Computed values

Q: What does r2SCAN+rVV10 give for tetragonal CsAuI3 perovskite?
A: The single-axis rms displacement u_rms (Cs, 0 K) is 0.059 Å, the single-axis rms displacement u_rms (Au, 0 K) is 0.039 Å and the single-axis rms displacement u_rms (I, 0 K) is 0.052 Å.

Q: What does r2SCAN + SOC give for holes in the valence band of monoclinic Y2WO6 (remark: The holes are so heavy that they may hop rather than move in bands, which the calculation assumes)?
A: The S at carrier concentration 1e+18 cm⁻³ and T = 600 K is 810 μV K⁻¹, the S at carrier concentration 1e+19 cm⁻³ and T = 600 K is 612 μV K⁻¹, the S at carrier concentration 1e+20 cm⁻³ and T = 600 K is 414 μV K⁻¹ and the S at carrier concentration 1e+21 cm⁻³ and T = 600 K is 220 μV K⁻¹.

Q: What does HSE06 + SOC give for holes in the valence band of elpasolite Cs2NaYBr6 in Fm-3m?
A: The S at carrier concentration 1e+18 cm⁻³ and T = 900 K is 786 μV K⁻¹, the S at carrier concentration 1e+19 cm⁻³ and T = 900 K is 587 μV K⁻¹, the S at carrier concentration 1e+20 cm⁻³ and T = 900 K is 389 μV K⁻¹ and the S at carrier concentration 1e+21 cm⁻³ and T = 900 K is 195 μV K⁻¹.

Task: estimate the r2SCAN + SOC result for free carriers (electrons) in Ca1 P6 Sr8 in R-3 (remark: The undoped crystal's own electrons and holes change the coefficient by 10 μV/K or more up to 10¹⁸ per cm³ at 900 K, and the second set's often at heavier doping and lower temperature too. Those values hang on the gap, and on giving electrons and holes the same relaxation time. r2SCAN usually makes a gap too narrow. HSE06 gives these bands a gap of 1.23 eV).
Answer: S at carrier concentration 1e+18 cm⁻³ and T = 300 K -452 μV K⁻¹, S at carrier concentration 1e+19 cm⁻³ and T = 300 K -259 μV K⁻¹, S at carrier concentration 1e+20 cm⁻³ and T = 300 K -97 μV K⁻¹ and S at carrier concentration 1e+21 cm⁻³ and T = 300 K -24 μV K⁻¹